crystal, space group, case, method, remark, result
amorphous InGaZnO4 bearing 6.9 OH groups per square nanometer, -, "Ga atom (in C2H7GaNO; bonded to O and N, and to 2 O of the surface) of the adsorbed product of the step O-Ga(NMe2)2* + H2O → O-Ga(NMe2)(OH)* + HNMe2 (earlier: Ga(NMe2)3 monomer binds at O-H and loses NMe2 as HNMe2), surface concentration Γ = 0.86 nm⁻²", HSE06 ΔSCF on r2SCAN+rVV10 geometries, "its lab check passed, but had no case like this; one small patch, and a learned potential made the glass; the surface is metastable, as it has a lower form; the product may have lower forms", XPS chemical shift of Ga 2p3/2 from the substrate component 0.72 eV
H interstitial near the Si3N4–Si(001) interface, -, "z = 1.5 Å into a-Si3N4 (z = 0 at interface 2), nearest bonded atoms 1 N at q = +1 and 1 Si at q = -1", HSE06, "one site in one model; the H stays a proton, with its electrons on the stack's own atoms; this method missed its lab check", "isotropic 29Si hyperfine splitting constant of the atom bearing the most spin density, in the 0 charge state -1067.2 MHz"
diamond (C), -, "Be–vacancy pair (Be_C–V_C), charge -2, spin 1, about C3v symmetry, nucleus: C with 4 C at 1.54 Å, 2.46 Å from the atom with the most spin, mean of 6 alike", DD-PBE0 on HSE06 geometries, -, ¹³C Fermi contact term a 12.0 MHz; dipolar ¹³C hyperfine coupling constant T (A∥ = a_iso + 2T) 1.79 MHz; integrated spin magnetization in the atom's Voronoi volume 0.026 electrons
(111)-oriented polar orthorhombic ZrO2 (space group Pca2_1) between short-circuited (0001)-oriented ruthenium electrodes, -, "6 cation planes thick, hcp Ru strained to fit the film, abrupt single-domain model, polarization counted from cubic fluorite, with 1/2 O added and 1/2 H added for each outermost cation at its top interface, polarized toward the top interface", LDA on r2SCAN+rVV10 geometries, not checked against measurements, out-of-plane electric field in the film (negative when opposite to the polarization) 3.6 MV/cm
gas-phase dissociation ScCl2(OtBu) → ScCl2 + OtBu, -, -, B2GP-PLYP-D3(BJ)//ωB97X-D3(BJ), not checked against measurements, bond dissociation energy D_0 5.47 eV
2H-MoSe2, -, Pt incorporated on the Mo sublattice (Pt_Mo), HSE06, -, "nearest-neighbor Pt-Se distance (charge state +1) 2.41 Å; off-center distance of the Pt dopant, charge state +1 0.57 Å; nearest-neighbor Pt-Se distance (charge state 0) 2.42 Å; off-center distance of the Pt dopant, charge state 0 0.64 Å; nearest-neighbor Pt-Se distance (charge state -1) 2.42 Å; off-center distance of the Pt dopant, charge state -1 0.68 Å"
diamond cubic Si, -, "S–Te defect pair (S_Si–Te_Si), ground-state structure at each charge state q", DD-r2SCAN, -, "relaxation volume ΔV_rel of the 0 charge state 10.3 Å³; slope of the defect formation energy versus biaxial strain in the (001) plane (tensile positive) for charge state 0 -81 meV/%; lowest slope of formation energy vs. tensile strain among defect orientations, uniaxial stress along [110], charge 0 -52 meV/%; strain derivative of the defect formation energy for uniaxial stress along [110] (tensile strain positive), charge state 0, maximum over defect orientations -24 meV/%"
"rearranged hydroxylated hexagonal La2O3(0001) surface with OH groups, after substitution of Br for 7.5 OH per nm²", -, surface area of 1.20 nm² per cell, r2SCAN+rVV10, "a rebuilt layer, which a real surface needn't reach", "mean QTAIM (Bader) atomic charge in the starting surface, surface La subsequently bonded to 1 added Br 2.11 e; mean net atomic charge (Bader) after modification, surface La with 1 added Br neighbours 2.09 e; average backbond length to O before the modification for surface La bound to 1 of the added Br (intact backbonds only) 2.466 Å; mean interatomic distance along intact La–O back bonds in the modified surface, for surface La binding 1 added Br 2.426 Å"
α-Ga2O3 (R-3c) with Sn at 3.12% of the Ga positions and a dopant density of 1.3 × 10²¹ /cm³, -, "periodically repeated neutral dopants, lattice constants fixed at the undoped r2SCAN values, no SOC", r2SCAN, not checked against measurements, "E_F − E_C (rigid-band approximation, undoped host at the same electron concentration) 1.280 eV; density of states at E_F with the host bands unperturbed and E_F shifted to give the same electron concentration 2e+21 per eV per cm³"
a 6-layer stack of BN in Ab Ca Bc Ca Ab Bc stacking, -, "sites lettered from the bottom, anions in capitals", optB86b-vdW, not checked against measurements, VBM relative to the vacuum level above -5.626 eV; conduction-band minimum (CBM) measured from the upper-surface vacuum level -1.552 eV
Ir(111) covered by a quarter monolayer of fcc-hollow O in a (2×2) structure, -, "band of the skeletal bend at C bonded to three C and Ru (mixed with the skeletal bend at CH bonded to two C and Ru; the 3rd highest in wavenumber of 4 such; 2 modes per cell) at the reacting site after the step Ru(EtCp)2 → C14H17Ru* + H* (Ru(EtCp)2 dissociates at a C-H bond of an ethyl's CH3), in-plane cell area of 1.0 nm²", rev-vdW-DF2, such values missed their lab check in r2SCAN+rVV10; the product may have lower forms, intensity-weighted band center in the harmonic approximation 579 cm^-1
ZrC, Fm-3m, "Mo in solid solution, chemical potentials bounded by the elemental phases or spontaneous vacancy formation, competing compounds not considered", PBEsol on r2SCAN geometries, not checked against measurements, "equilibrium E_a for interstitial diffusion from the ground-state site, Zr-rich 8.42 eV; equilibrium E_a for interstitial diffusion from the ground-state site, C-rich 9.39 eV"
an isolated pair of neutral Y and Sn atoms, -, "lowest electronic state found, head-on collision, by centre-of-mass energy", scalar-relativistic CCSD(T), not checked against measurements, r_min(E = 1 eV) 2.178 Å; r_min(E = 3 eV) 2.040 Å; r_min(E = 10 eV) 1.802 Å; r_min(E = 30 eV) 1.533 Å; r_min(E = 100 eV) 1.216 Å; r_min(E = 300 eV) 0.943 Å
vacuum-separated Hf0.5Zr0.5O2 (101) slab containing 8 cation layers and constructed from the monoclinic structure (space group P21/c), -, "cations ordered in alternating Hf and Zr planes, 3 H2O per surface, in-plane cell area 41 Å²", PBEsol on r2SCAN+rVV10 geometries, the same calculation in r2SCAN+rVV10 missed its lab check, "surface energy σ (mean of both faces, relative to the crystal and free H2O at 0 K) -0.04 J m-2; binding energy per adsorbed H2O relative to the pristine film (negative for favorable binding) -1.464 eV"
Ti2CN, I41/amd, "Fe migration by the vacancy mechanism, an ordered alloy, on Ti's site, paired with a vacancy of Ti", optB86b-vdW on r2SCAN geometries, the same calculation in r2SCAN missed its lab check; diffusion in real samples may be far faster, Q with thermal equilibrium vacancies (relative to bulk Ti) 9.24 eV
bare RuAl(110), -, "Cl atom (bonded to Ta, and to Ru of the surface; one of 4 alike) of intact adsorbed TaCl5, coverage 1.00 per nm²", r2SCAN ΔSCF on r2SCAN+rVV10 geometries, "not checked against measurements; at best metastable, as a reacted form is lower", "ΔE_B(Cl 2p3/2) + Φ(adsorbate-free surface), relative to the average over 5 Cl bonded to Ta in gaseous TaCl5 -2.47 eV; initial-state part of the Cl 2p3/2 shift (relative to Cl bonded to Ta in gaseous TaCl5, a mean over 5 such atoms, after adding the adsorbate-free surface's work function) -0.06 eV; final-state (screening) part of the Cl 2p3/2 shift (relative to Cl bonded to Ta in gaseous TaCl5, a mean over 5 such atoms, after adding the adsorbate-free surface's work function) -2.41 eV"
amorphous Sc2O3, -, "one Ar atom, at one cell's lowest site, centred 1.22 Å from the nearest atom of the undisturbed glass, closest contact Ar to O 2.65 Å, at rest", r2SCAN+rVV10, a learned potential made the glass; bonds of the glass change, "highest harmonic frequency from the guest-only partial Hessian 240 cm^-1; guest harm. vib. freq. (2nd highest, glass fixed) 150 cm^-1; 3rd highest harmonic vibrational wavenumber of the guest in the rigid glass 120 cm^-1"
reaction of [Cu(H2O)6]²⁺ with C6H18N4 in water to give [Cu(C6H18N4)(H2O)]²⁺ and 5 H2O, -, "ligand, in any protonation state: triethylenetetramine", PBE0-D3(BJ)/SMD//B3LYP-D4 with 12 explicit outer waters, the same calculation in ωB97M-V/SMD missed its lab check; the method's mean absolute error on like measurements is 3.3 log units, log K for binding at 25 °C 30.2
bare monoclinic HfO2(001), -, "Si atom (in C6H15O3Si; bonded to 3 O, and to O of the surface) of reacted Si(OEt)4 (split into C6H15O3Si (on Hf and O) and C2H5O (on Hf)), coverage 0.95 per nm²", r2SCAN ΔSCF on r2SCAN+rVV10 geometries, "not checked against measurements; the surface is metastable, as it has a lower form; other products may be lower", core-level Si 2p3/2 binding-energy shift (relative to Si bonded to 4 O in gaseous Si(OEt)4) 1.35 eV; initial-state part of the Si 2p3/2 shift (relative to Si bonded to 4 O in gaseous Si(OEt)4) 2.47 eV; final-state (screening) part of the Si 2p3/2 shift (relative to Si bonded to 4 O in gaseous Si(OEt)4) -1.12 eV
gaseous Cu(OH)(Me-amd), -, "name: (N,N'-dimethylacetamidinato)(hydroxo)copper", G0W0@ωB97X-D3(BJ)//ωB97X-D3(BJ), not checked against measurements, "E_B of occupied level 1 (numbered from the HOMO, degenerate levels grouped) 8.0 eV; E_B of occupied level 2 (numbered from the HOMO, degenerate levels grouped) 9.3 eV; E_B of occupied level 3 (numbered from the HOMO, degenerate levels grouped) 9.9 eV; E_B of occupied level 4 (numbered from the HOMO, degenerate levels grouped) 10.0 eV; E_B of occupied level 5 (numbered from the HOMO, degenerate levels grouped) 10.2 eV; E_B of occupied level 6 (numbered from the HOMO, degenerate levels grouped) 10.5 eV"
Ga-Zn-O in the amorphous phase (Ga:Zn at. ratio 1:5), -, "Zn atom (with a share of the trapped electrons; neighbours O at 1.89, 1.97 and 2.18 Å; nearest metal Zn at 2.40 Å; 2.2 Å from the defect) at an O vacancy holding one H (charge -1; as H on metal; the missing O was bonded to 1 Ga and 3 Zn; nearest metals Zn at 1.6 Å, Zn at 2.2 Å, Zn at 2.2 Å, Ga at 2.3 Å and Zn at 3.3 Å)", r2SCAN ΔSCF, "not checked against measurements; a learned potential made the glass; it may ionize in a larger cell; metals trap two of the electrons, and in HSE06 such forms are almost never as stable as charge +1; without the cell's charged background, about 0.2 eV higher per unit of positive charge", XPS chemical shift ΔE_b of the Zn 2p level relative to its mean in the defect-free film -0.27 eV
SiO2 on GaN(1-100), -, Si atom (bonded to 4 O at 1.59 to 1.85 Å; 2.7 Å from the defect's centre; 5.6 Å into the amorphous SiO2 from the interface) at an O vacancy (charge +2; 5.5 Å into the amorphous SiO2 from the interface) in a stack, HSE06 ΔSCF, atoms' shifts narrowly missed their lab check; one small model of the interface; the frozen core made Si's shifts 12% too large in test molecules, "E_B(Si 2p, with defect) − E_B(Si 2p, same atom without defect) 2.56 eV"
amorphous SnO2, -, "reaction Sn-O + H2O → Sn-OH + H-O of one molecule with one Sn-O bond, at one 2.22 Å bond picked as typical, with the attacked Sn bonded to 7 O, and the leaving O to 3 Sn at angles of 113° and 139° to the bond", PBE0-D3(BJ) on r2SCAN+rVV10 geometries, not checked against measurements; a learned potential made the glass; other bonds change too; the search is unsure in glasses with a metal, E(pre-reaction complex) − E(empty glass) − E(free molecule) 0.72 eV
gas-phase abstraction Ru(cod)(CO)3 + Cl → Ru(cyclo[CH2CH2CHCHCH2CHCHCH])(CO)3 + HCl, -, "cod: 1,5-cyclooctadiene", transition-state theory with Eckart tunneling on r2SCAN-D4//ωB97X-D3(BJ), "not checked against measurements; in ωB97M-V at 300 °C it's limited by collisions, so only an upper bound; overstated, as the saddle lies below the reactants", log₁₀ of the second-order rate constant (cm³ molecule⁻¹ s⁻¹) in the infinite-pressure limit at 100 °C -9.4; log₁₀ of the second-order rate constant (cm³ molecule⁻¹ s⁻¹) in the infinite-pressure limit at 200 °C -9.4; log₁₀ of the second-order rate constant (cm³ molecule⁻¹ s⁻¹) in the infinite-pressure limit at 300 °C -9.3; log₁₀ of the second-order rate constant (cm³ molecule⁻¹ s⁻¹) in the infinite-pressure limit at 400 °C -9.3
bare (-111) surface of the monoclinic polymorph of ZrO2, -, "ordered monolayer of the carboxylic acid C12H24O2 (R-COOH → RCOO* + H*, R = undecyl, H* on a surface anion), Γ = 4.51 molecules nm⁻², 2/cell", rev-vdW-DF2, not checked against measurements, reaction energy per molecule relative to the uncoated surface and gas-phase molecules (negative = favorable) -2.73 eV; reaction energy per unit area relative to the uncoated surface and gas-phase molecules (negative = favorable) -12.3 eV/nm²
a-SiO2-coated MoS2 monolayer, -, Mo atom (bonded to 5 S at 2.35 to 2.39 Å; 2.3 Å from the defect's centre; 3.0 Å into the monolayer MoS2 from the other interface) at an S vacancy (charge 0; 1.5 Å into the monolayer MoS2 from the interface) in a stack, PBEsol ΔSCF on HSE06+D3(BJ) geometries, atoms' shifts narrowly missed their lab check; one small model of the interface; includes a wider rearrangement of the stack; atoms move off their sites, Mo 3d core-level binding-energy shift relative to the mean line inside the defect-free monolayer MoS2 -0.14 eV; initial-state part of the Mo 3d shift (relative to the mean line inside the monolayer MoS2 without the defect) -0.05 eV; final-state (screening) part of the Mo 3d shift (relative to the mean line inside the monolayer MoS2 without the defect) -0.09 eV
gas-phase protolysis Pt(CH3)3Cp + HCOOH → Pt(HCOO)(CH3)3 + CpH, -, -, ωB97M-V//ωB97X-D3(BJ), "this method missed its lab check on activation energies; part of the path wasn't followed, so the barrier may be higher", activation enthalpy at 298 K relative to the separated reactants on the singlet surface 72.9 kJ/mol
4H-SiC, P63mc, "defect pair of Sc incorporated on the Si sublattice and vanadium incorporated on the Si sublattice, 4H polytype, charge +1, spin 1/2, on the quasi-cubic site of Si and the quasi-cubic site of Si, about C1 symmetry, nucleus: V with 4 C at 1.83 to 1.93 Å, part of the defect, 5.13 Å from the atom with the most spin", DD-PBE0 on HSE06 geometries, not checked against measurements, vanadium-51 quadrupolar coupling C_Q 3.85 MHz
Ti5Si3, P63/mcm, Nb incorporated on the Si sublattice (Nb_Si), r2SCAN, -, magnetic moment on the Nb atom 0 Bohr magnetons; relaxation volume ΔV_rel 7.5 Å³; minimum Nb-Ti distance 2.61 Å; minimum Nb-Si distance 2.81 Å
PdSi, Pnma, "MnP-type, b < a < c, (001)[010] shear, all other stress components relaxed", r2SCAN, the structure may change to another form before the highest stress; past the first instability in r2SCAN, Cauchy shear stress τ under 31.5% shear deformation 7.31 GPa
Ga-Zn-O in the amorphous phase (Ga:Zn at. ratio 1:1), -, "O atom (bonded to 2 Ga and 1 Zn at 1.83 to 2.04 Å), pristine structure from quench run 7", HSE06 on r2SCAN geometries, such values missed their lab check; a learned potential made the glass, oxygen-17 quadrupolar coupling C_Q 4.60 MHz
decomposition of adsorbed RuH2(PF3)4 to adsorbed RuH2(PF3)3 and adsorbed PF3 on Ru(0001) with 7.5 preadsorbed O atoms per nm², -, in-plane cell area 1.59 nm², rev-vdW-DF2, this method missed its lab check on clean surfaces' barriers; an earlier saddle may be higher; further bonds break past the saddle, transition-state energy referenced to the vapor-phase reactant -0.83 eV